First-principles data

We ran r²SCAN on InAlSe3 (#161) and found that its Debye characteristic temperature from elastic data is 276.0 K.